Calculated properties

Calculations on Tl₅Te₃ (space group #140) with r2SCAN+rVV10 yield a G-modulus of 15 GPa and a modulus of elasticity in tension of 38 GPa.
With r2SCAN, we obtain for triiron tetraselenide (Fe₃Se₄) (space group #12) a G-modulus of 15 GPa and a modulus of elasticity in tension of 39 GPa.
Calculations on CsSc3Te4 (space group P63/mmc) with r2SCAN yield a G-modulus of 23 GPa and a modulus of elasticity in tension of 59 GPa.
With r2SCAN, we obtain for Ni₅Al₃ (space group #65) a G-modulus of 86 GPa and a modulus of elasticity in tension of 223 GPa. Experimentally, it has a Young's modulus of 196 GPa.
Calculations on Y₃CoO₆ (space group #36) with r2SCAN yield a G-modulus of 60 GPa and a modulus of elasticity in tension of 158 GPa.
With r2SCAN+rVV10, we obtain for AuGeAs (space group #5) a G-modulus of 40 GPa and a modulus of elasticity in tension of 102 GPa.
Calculations on YIn₂Te₄ (space group #166) with r2SCAN yield a G-modulus of 8 GPa and a modulus of elasticity in tension of 21 GPa.
With r2SCAN, we obtain for Rh2SnSb (space group Pmc21) a G-modulus of 67 GPa and a modulus of elasticity in tension of 174 GPa.
Calculations on Hf₃C₂N (space group #164) with r2SCAN yield a G-modulus of 201 GPa and a modulus of elasticity in tension of 479 GPa.
With r2SCAN, we obtain for Rb₂Pb₄O₇ (space group #2) a G-modulus of 19 GPa and a modulus of elasticity in tension of 49 GPa.
With r2SCAN, we obtain for ThCu₂Zn₉ (space group #141) a G-modulus of 73 GPa and a modulus of elasticity in tension of 180 GPa.
Calculations on Al₈BC₅ (space group #166) with r2SCAN yield a G-modulus of 89 GPa and a modulus of elasticity in tension of 225 GPa.
Calculations on SrPt₃Cu₂ (space group #191) with PBEsol yield a G-modulus of 70 GPa and a modulus of elasticity in tension of 183 GPa.
Calculations on KSbTe₂ (space group #166) with r2SCAN+rVV10 yield a G-modulus of 18 GPa and a modulus of elasticity in tension of 46 GPa.
With r2SCAN+rVV10, we obtain for Ba2MnSe3 (space group Pnma) a G-modulus of 24 GPa and a modulus of elasticity in tension of 60 GPa.
With r2SCAN, we obtain for LiPd2Sb2 (space group P-6m2) a G-modulus of 23 GPa and a modulus of elasticity in tension of 64 GPa.
Calculations on Sr₃Mg₄Ge₄ (space group #71) with r2SCAN yield a G-modulus of 40 GPa and a modulus of elasticity in tension of 94 GPa.
With r2SCAN+rVV10, we obtain for Sc₇Ir₂S₂ (space group #44) a G-modulus of 46 GPa and a modulus of elasticity in tension of 120 GPa.
With r2SCAN+rVV10, we obtain for β-PtO2 (space group Pnnm) a G-modulus of 98 GPa and a modulus of elasticity in tension of 260 GPa.
Calculations on CsGaSe₃ (space group #14) with r2SCAN+rVV10 yield a G-modulus of 7 GPa and a modulus of elasticity in tension of 19 GPa.
Calculations on Ti₁₂AlSi₃C₈ (space group #194) with r2SCAN yield a G-modulus of 147 GPa and a modulus of elasticity in tension of 349 GPa.
Calculations on Ca₇InNb₈F₄₈ (space group #2) with r2SCAN yield a G-modulus of 9 GPa and a modulus of elasticity in tension of 19 GPa.
Calculations on PtSbI (space group #131) with r2SCAN+rVV10 yield a G-modulus of 18 GPa and a modulus of elasticity in tension of 47 GPa.
Calculations on MgTeO₄ (space group #63) with r2SCAN yield a G-modulus of 37 GPa and a modulus of elasticity in tension of 92 GPa.